1. ThPtIn (space group P-62m, no. 189): DFT-HSE06 density of states within about 0.4 eV of the Fermi level 0.366 states/eV per atom
2. Os3As2 (space group P-3m1, no. 164): r2SCAN+SOC density of states within about 0.4 eV of the Fermi level 0.679 states/eV per atom
3. MnAl5 (space group P21/m): AM05 density of states within about 0.4 eV of the Fermi level 0.598 states/eV per atom
4. PdAuAg6 (space group P-6m2, no. 187): vdW-DF3-opt1 density of states within about 0.4 eV of the Fermi level 0.270 states/eV per atom
5. PtAlO4 (space group I41md, no. 109), neutral vacancy on the Pt sublattice, 24 atoms per supercell: DFT (LDA) density of states within about 0.4 eV of the Fermi level 0.659 states/eV per atom
6. CoPdO3 (space group R-3, no. 148): DFT-r2SCAN density of states within about 0.4 eV of the Fermi level 0.666 states/eV per atom
7. Pt3Al (space group P4/mbm, no. 127), substitutional Ag impurity at the Pt site (site 2 of 3), on 1 of 24 sublattice sites: DFT-HSE06 density of states within about 0.4 eV of the Fermi level 0.378 states/eV per atom
8. Nb2VSi2 (space group P4/mbm, no. 127), neutral C in an interstitial position, 30 atoms per supercell: AM05 density of states within about 0.4 eV of the Fermi level 0.703 states/eV per atom
9. ZrNbV4 (space group F-43m, no. 216), substitutional Mn impurity at the vanadium site, on 1 of 16 sublattice sites: DFT-r2SCAN density of states within about 0.4 eV of the Fermi level 1.389 states/eV per atom
10. Sr2Au3Zn4Al (space group P-4m2, no. 115): DFT (LDA) density of states within about 0.4 eV of the Fermi level 0.452 states/eV per atom
11. tau-manganese aluminum (space group P4/mmm, no. 123): WC density of states within about 0.4 eV of the Fermi level 0.596 states/eV per atom, spin polarisation near the Fermi level -38.29 %, largest spin moment on one atom 2.403 μB; vs observed: MnAl (τ, P4/mmm): ordered moment = 1.94 μB (for Mn)
12. Rb2TcF6 (space group P-3m1), neutral F vacancy, 27-atom cell: r2SCAN+D3(BJ) (remark: doubtful: the average over energy may be far from the value at the Fermi level itself, and can even change the other way) density of states within about 0.4 eV of the Fermi level 0.937 states/eV per atom
13. NbRu3Si2 (space group P4/mmm, no. 123): r2SCAN+D3(BJ) (remark: doubtful) density of states within about 0.4 eV of the Fermi level 0.485 states/eV per atom
14. ScCoSn4 (space group Fmmm, no. 69), substitutional Zn impurity at the Co site, on 1 of 4 sublattice sites: optB88-vdW density of states within about 0.4 eV of the Fermi level 0.603 states/eV per atom
15. L12 CrPt3 (space group Pm-3m, no. 221), substitutional Co impurity at the Cr site, on 1 of 8 sublattice sites: HSE12s density of states within about 0.4 eV of the Fermi level 0.705 states/eV per atom, spin polarisation near the Fermi level 14.99 %, largest spin moment on one atom 3.611 μB
16. La2Pd4As3P (space group P-4m2, no. 115), neutral vacancy on the Pd sublattice (site 2 of 3), 40 atoms per supercell: DFT-HSE06 density of states within about 0.4 eV of the Fermi level 0.295 states/eV per atom
17. SnGe (space group Cm, no. 8): optB88-vdW density of states within about 0.4 eV of the Fermi level 0.122 states/eV per atom
18. Sc3RuCoAl2Ga2 (space group Pm): DFT-r2SCAN density of states within about 0.4 eV of the Fermi level 0.519 states/eV per atom, energy of mixing from Sc3RuCoGa4 and Sc3RuCoAl4 in the P-6 structure -28.16 meV/atom
19. La3Ir7Rh2 (space group C2/m), Co substituting for Rh, 1 in 6: DFT-r2SCAN density of states within about 0.4 eV of the Fermi level 0.803 states/eV per atom, spin polarisation near the Fermi level -3.41 %, net spin moment of the cell 2.27 μB, largest spin moment on one atom 1.969 μB
20. TiPt4Se5Te5 (space group P3m1, no. 156), neutral vacancy on the Te sublattice (site 3 of 5), 45 atoms per supercell: DFT-r2SCAN density of states within about 0.4 eV of the Fermi level 0.358 states/eV per atom, spin polarisation near the Fermi level 8.27 %, largest spin moment on one atom 0.122 μB
21. CsCl-type ruthenium monoaluminide, substitutional W impurity at the Ru site, on 1 of 32 sublattice sites: DFT-r2SCAN density of states within about 0.4 eV of the Fermi level 0.681 states/eV per atom
22. Ta2V3Co (space group R-3m): rev-vdW-DF2 density of states within about 0.4 eV of the Fermi level 1.120 states/eV per atom
23. Ti3HfCN3 (space group Pm-3m), Zr substituting for Hf, 1 in 4: mBEEF density of states within about 0.4 eV of the Fermi level 0.373 states/eV per atom
24. Ba7In3O2 (space group P2/m, no. 10): DFT-PBEsol density of states within about 0.4 eV of the Fermi level 0.616 states/eV per atom
25. NbMoS2Se2 (space group Imm2, no. 44): DFT-r2SCAN density of states within about 0.4 eV of the Fermi level 0.349 states/eV per atom
26. Ta6NbN7 (space group Amm2): r2SCAN+SOC density of states within about 0.4 eV of the Fermi level 0.039 states/eV per atom
27. CaMgAl (space group C2/m, no. 12), neutral Mg antisite on the Al site, 36 atoms per supercell: OFR2 density of states within about 0.4 eV of the Fermi level 0.560 states/eV per atom
28. SnPtS3Te (space group Cm), Bi substituting for Te (site 1 of 2), 1 in 4: DFT-r2SCAN density of states within about 0.4 eV of the Fermi level 0.194 states/eV per atom
29. Ag4Ga3 (space group Cm, no. 8): DFT-HSE06 density of states within about 0.4 eV of the Fermi level 0.256 states/eV per atom
30. Mg2NiGa8 (space group Cmmm, no. 65), substitutional Al impurity at the Ga site (site 2 of 3), on 1 of 24 sublattice sites: DFT-r2SCAN density of states within about 0.4 eV of the Fermi level 0.333 states/eV per atom
31. IrCoCu2Al6 (space group P3m1, no. 156), substitutional Pt impurity at the Ir site, on 1 of 4 sublattice sites: SOGGA density of states within about 0.4 eV of the Fermi level 0.275 states/eV per atom
32. Zr5S8 (space group R-3m), Te substituting for S (4-fold site), 1 in 32: DFT (LDA) (remark: doubtful: the cells may differ in a second way, such as a distortion that only some of them made, so their differences needn't come from the stated change) density of states within about 0.4 eV of the Fermi level 0.406 states/eV per atom